Computed values

With LAK on r2SCAN geometries, we obtain for an O atom (bonded to 2 In and 2 Zn at 1.90 to 2.31 Å) in amorphous ternary oxide containing indium and zinc in a mole ratio of 1 to 1 (no defects, quench #5) (remark: such values missed their lab check; a learned potential made the glass) a quadrupole coupling C_Q of ¹⁷O of 1.41 MHz.

Calculations on an O atom (bonded to 1 In and 2 Ga; to 1 In and 3 Ga without the defect; 3.07 Å from the defect) at an O vacancy holding one H (charge -1; as H on metal; the missing O was bonded to 1 In, 1 Ga and 1 Zn; nearest metals Ga at 1.7 Å, In at 2.0 Å, Zn at 2.2 Å, Ga at 3.2 Å and Ga at 3.7 Å) in amorphous In-Ga-Zn oxide (In:Ga:Zn = 1:4:1) with HSE06 on r2SCAN geometries (remark: such values missed their lab check; a learned potential made the glass; metals trap two of the electrons, and in HSE06 such forms are almost never as stable as charge +1) yield a quadrupole coupling C_Q of ¹⁷O of 4.42 MHz.

Calculations on an O atom (bonded to 4 In at 2.08 to 2.21 Å) in amorphous ternary oxide containing indium and zinc in a mole ratio of 5 to 1 (no defects, quench #7) with r2SCAN with semicore states (remark: such values missed their lab check; a learned potential made the glass) yield a quadrupole coupling C_Q of ¹⁷O of -1.54 MHz.

Calculations on an O atom (bonded to 2 Ga and 2 Zn; to 1 Ga and 2 Zn without the defect; 2.39 Å from the defect) at an O vacancy holding two H (charge 0; as two H on metals; the missing O was bonded to 1 Ga and 3 Zn; nearest metals Zn at 1.7 Å, Zn at 2.0 Å, Ga at 2.3 Å, Zn at 2.9 Å and Ga at 3.2 Å) in amorphous In-Ga-Zn oxide (In:Ga:Zn = 1:3:2) with LAK on r2SCAN geometries (remark: such values missed their lab check; a learned potential made the glass) yield a quadrupole coupling C_Q of ¹⁷O of -1.41 MHz.

With LAK on r2SCAN geometries, we obtain for an O atom (bonded to 3 Ga at 1.83 to 1.99 Å) in amorphous In-Ga oxide (In:Ga = 1:2) (defect-free, quenched sample 8) (remark: such values missed their lab check; a learned potential made the glass) a quadrupole coupling C_Q of ¹⁷O of 4.50 MHz.

Calculations on an O atom (bonded to 3 In and 1 Ga; 3.01 Å from the defect) at interstitial H (charge -1; as a hydroxyl; nearest metals Ga at 2.4 Å, In at 2.6 Å, In at 2.7 Å, In at 2.7 Å and In at 3.2 Å) in amorphous In-Ga-Zn oxide (In:Ga:Zn = 10:1:1) with LAK on r2SCAN geometries (remark: such values missed their lab check; a learned potential made the glass; metals trap two of the electrons, and in HSE06 such forms are almost never as stable as charge +1; includes a lasting rearrangement of the glass) yield a quadrupole coupling C_Q of ¹⁷O of -3.78 MHz.

With HSE06 on r2SCAN geometries, we obtain for an O atom (bonded to 1 In and 2 Ga; 3.04 Å from the defect) at interstitial H (charge -1; as a hydroxyl; nearest metals Ga at 2.4 Å, In at 2.5 Å, In at 2.6 Å, Ga at 3.1 Å and In at 3.2 Å) in amorphous ternary oxide containing indium and gallium in a mole ratio of 1 to 1 (remark: such values missed their lab check; a learned potential made the glass; metals trap two of the electrons, and in HSE06 such forms are almost never as stable as charge +1; includes a lasting rearrangement of the glass) a quadrupole coupling C_Q of ¹⁷O of 4.88 MHz.

Calculations on an O atom (bonded to 2 Ga and 1 Zn; 3.96 Å from the defect) at interstitial H (charge -1; as H on metal; nearest metals Zn at 1.6 Å, Ga at 1.8 Å, Ga at 2.7 Å, Ga at 2.8 Å and Ga at 2.8 Å) in amorphous ternary oxide containing gallium and zinc in a mole ratio of 5 to 1 with HSE06 on r2SCAN geometries (remark: such values missed their lab check; a learned potential made the glass; usually not the lowest form at this charge) yield a quadrupole coupling C_Q of ¹⁷O of 4.81 MHz.

With DFT (r2SCAN), we obtain for an O atom (bonded to 1 In, 1 Ga and 2 Zn; 2.94 Å from the defect) at an O vacancy (charge +2; the missing O was bonded to 4 Zn; nearest metals Zn at 1.9 Å, Zn at 2.2 Å, Zn at 2.4 Å, Zn at 2.7 Å and Zn at 2.9 Å) in amorphous In-Ga-Zn-O (In:Ga:Zn = 1:1:2) (remark: such values missed their lab check; a learned potential made the glass) a quadrupole coupling C_Q of ¹⁷O of -3.06 MHz and a field-gradient asymmetry η of 0.60.

Calculations on an O atom (bonded to 2 In, 1 Ga and 1 Zn; 2.55 Å from the defect) at an O vacancy holding one H (charge -1; as H on metal; the missing O was bonded to 1 In and 2 Ga; nearest metals Ga at 1.6 Å, In at 1.7 Å, Ga at 2.1 Å, In at 3.5 Å and In at 3.6 Å) in amorphous In-Ga-Zn-O (In:Ga:Zn = 4:1:1) with LAK on r2SCAN geometries (remark: such values missed their lab check; a learned potential made the glass; it may ionize in a larger cell; metals trap two of the electrons, and in HSE06 such forms are almost never as stable as charge +1) yield a quadrupole coupling C_Q of ¹⁷O of 1.73 MHz.

With HSE06 on r2SCAN geometries, we obtain for an O atom (bonded to 1 In and 2 Ga; 3.00 Å from the defect) at an O vacancy holding one H (charge -1; as H on metal; the missing O was bonded to 2 In and 1 Ga; nearest metals Ga at 2.0 Å, In at 2.4 Å, In at 2.4 Å, Zn at 3.1 Å and Ga at 3.1 Å) in amorphous In-Ga-Zn-O (In:Ga:Zn = 2:1:3) (remark: such values missed their lab check; a learned potential made the glass; it may ionize in a larger cell; metals trap two of the electrons, and in HSE06 such forms are almost never as stable as charge +1; includes a lasting rearrangement of the glass) a quadrupole coupling C_Q of ¹⁷O of 3.36 MHz.

Calculations on an O atom (bonded to 3 Ga; 2.92 Å from the defect) at interstitial H (charge +1; as a hydroxyl; nearest metals Ga at 2.3 Å, Ga at 2.5 Å, Ga at 2.5 Å, Ga at 2.9 Å and Zn at 3.0 Å) in amorphous In-Ga-Zn-O (In:Ga:Zn = 2:3:1) with LAK on r2SCAN geometries (remark: such values missed their lab check; a learned potential made the glass; includes a lasting rearrangement of the glass) yield a quadrupole coupling C_Q of ¹⁷O of 5.61 MHz.

Calculations on an O atom (bonded to 2 In and 1 Ga; 3.85 Å from the defect) at two interstitial H from a split H2 (charge 0; as one H on metal and a hydroxyl; the metals nearest to either H are Zn at 1.9 Å, In at 1.9 Å, Ga at 2.4 Å, In at 2.5 Å and Zn at 3.2 Å) in amorphous InGaZnO4 of low density (4.75 g/cm³) with DFT (r2SCAN) (remark: such values missed their lab check; a learned potential made the glass) yield a quadrupole coupling C_Q of ¹⁷O of 4.73 MHz and a field-gradient asymmetry η of 0.66.

With r2SCAN with semicore states, we obtain for an O atom (bonded to 1 In, 1 Ga and 1 Zn at 1.79 to 2.05 Å) in amorphous In-Ga-Zn-O (In:Ga:Zn = 5:1:6) (no defects, quench #6) (remark: such values missed their lab check; a learned potential made the glass) a quadrupole coupling C_Q of ¹⁷O of 5.04 MHz.

With DFT (r2SCAN), we obtain for an O atom (bonded to 1 In and 2 Zn; 3.41 Å from the defect) at interstitial H (charge -1; as a hydroxyl; nearest metals Zn at 2.6 Å, Zn at 2.6 Å, Zn at 2.6 Å, Ga at 2.7 Å and Zn at 2.7 Å) in amorphous In-Ga-Zn-O (In:Ga:Zn = 1:3:6) (remark: such values missed their lab check; a learned potential made the glass; metals trap two of the electrons, and in HSE06 such forms are almost never as stable as charge +1; includes a lasting rearrangement of the glass) a quadrupole coupling C_Q of ¹⁷O of -1.82 MHz and a field-gradient asymmetry η of 0.54.

With DFT (r2SCAN), we obtain for an O atom (bonded to 4 Zn; 3.09 Å from the defect) at an O vacancy (charge 0; the missing O was bonded to 1 In and 3 Zn; nearest metals Zn at 1.6 Å, In at 1.6 Å, Zn at 2.2 Å, Zn at 2.8 Å and In at 3.3 Å) in amorphous In-Zn oxide (In:Zn = 1:2) (remark: such values missed their lab check; a learned potential made the glass; it may ionize in a larger cell) a quadrupole coupling C_Q of ¹⁷O of 1.33 MHz and a field-gradient asymmetry η of 0.75.

Calculations on an O atom (neighbours Ga at 1.87 Å (which has 4 O), In at 2.04 Å (5 O), In at 2.04 Å (4 O); 2.4 Å from the defect) at an O vacancy holding one H (charge +1; as H on metal; the missing O was bonded to 4 In; nearest metals In at 2.1 Å, In at 2.3 Å, In at 2.3 Å, In at 2.5 Å and In at 3.1 Å) in amorphous In-Ga-Zn-O (In:Ga:Zn = 3:1:1) with LAK on r2SCAN geometries (remark: such values missed their lab check; a learned potential made the glass) yield a quadrupole coupling C_Q of ¹⁷O of 5.01 MHz and a field-gradient asymmetry η of 0.38.

Calculations on an O atom (bonded to 4 Zn; 3.48 Å from the defect) at an O vacancy holding one H (charge +1; as H on metal; the missing O was bonded to 2 Ga and 1 Zn; nearest metals Ga at 1.9 Å, Ga at 2.0 Å, Zn at 2.6 Å, Zn at 3.0 Å and Zn at 3.4 Å) in amorphous ternary oxide containing gallium and zinc in a mole ratio of 1 to 5 with DFT (r2SCAN) (remark: such values missed their lab check; a learned potential made the glass) yield a quadrupole coupling C_Q of ¹⁷O of -1.65 MHz and a field-gradient asymmetry η of 0.87.

With r2SCAN with semicore states, we obtain for an O atom (bonded to 3 Ga at 1.80 to 2.04 Å) in amorphous ternary oxide containing gallium and zinc in a mole ratio of 2 to 1 (no defects, quench #6) (remark: such values missed their lab check; a learned potential made the glass) a quadrupole coupling C_Q of ¹⁷O of 5.90 MHz.

Calculations on an O atom (bonded to 3 In; 3.75 Å from the defect) at an O vacancy holding two H (charge 0; as two H on metals; the missing O was bonded to 4 In; nearest metals In at 2.0 Å, In at 2.2 Å, In at 2.3 Å, In at 2.4 Å and In at 3.3 Å) in In2O3 (amorphous) with HSE06 on r2SCAN geometries (remark: such values missed their lab check; a learned potential made the glass) yield a quadrupole coupling C_Q of ¹⁷O of 6.67 MHz.

Calculations on an O atom (bonded to 1 In and 2 Ga at 1.87 to 2.16 Å) in amorphous In-Ga oxide (In:Ga = 2:1) (defect-free, quenched sample 6) with r2SCAN with semicore states (remark: such values missed their lab check; a learned potential made the glass) yield a quadrupole coupling C_Q of ¹⁷O of 4.37 MHz.

With HSE06 on r2SCAN geometries, we obtain for an O atom (bonded to 3 Ga; 2.86 Å from the defect) at an O vacancy holding one H (charge -1; as H on metal; the missing O was bonded to 3 Ga; nearest metals Ga at 1.4 Å, Ga at 1.5 Å, Ga at 2.6 Å, Ga at 2.8 Å and Ga at 3.4 Å) in Ga2O3 (amorphous) (remark: such values missed their lab check; a learned potential made the glass; the structure isn't a minimum in HSE06; metals trap two of the electrons) a quadrupole coupling C_Q of ¹⁷O of 4.41 MHz.

With LAK on r2SCAN geometries, we obtain for an O atom (bonded to 1 In and 2 Ga; 3.83 Å from the defect) at an O vacancy holding two H (charge +2; as one H on metal and a hydroxyl; the missing O was bonded to 2 Ga and 1 Zn; nearest metals Ga at 1.6 Å, Zn at 2.7 Å, Ga at 2.8 Å, Ga at 2.8 Å and Ga at 3.1 Å) in amorphous In-Ga-Zn-O (In:Ga:Zn = 1:2:1) (remark: such values missed their lab check; a learned potential made the glass; the sign means little, as η is near 1) a quadrupole coupling C_Q of ¹⁷O of -4.10 MHz.

With DFT (r2SCAN), we obtain for an O atom (bonded to 3 Ga; 2.87 Å from the defect) at an O vacancy (charge +2; the missing O was bonded to 3 Ga; nearest metals Ga at 2.0 Å, Ga at 2.0 Å, Ga at 2.3 Å, Ga at 2.8 Å and Ga at 3.0 Å) in amorphous ternary oxide containing indium and gallium in a mole ratio of 1 to 5 (remark: such values missed their lab check; a learned potential made the glass) a quadrupole coupling C_Q of ¹⁷O of 5.31 MHz and a field-gradient asymmetry η of 0.12.